Computed values

* boron at a Σ3 (112)[11̄0] symmetrical tilt grain boundary in face-centered cubic rhodium, 1.41 solute atoms/nm²: PBEsol (remark: the same calculation in r2SCAN missed its lab check) segregation energy at the most stable site, relative to the most stable site in bulk Rh (negative = bound) -1.25 eV